{"formula": "In-Ga-Zn oxide (amorphous, 1:2:1 metal atomic ratio)", "case": "melt-quench model no. 6, without defects", "xc": "HSE06 ΔSCF on r²SCAN geometries", "remark": "such values missed their lab check; a learned potential made the glass", "Δ[EB(O 1s) − EB(In 3d)] (mean binding energies, relative to crystalline In₂O₃) [eV]": 0.15, "shift in the mean binding-energy separation (O 1s minus Ga 2p) with respect to crystalline β-Ga₂O₃ [eV]": -0.29, "Δ[EB(O 1s) − EB(Zn 2p)] (mean binding energies, relative to crystalline ZnO) [eV]": -0.30}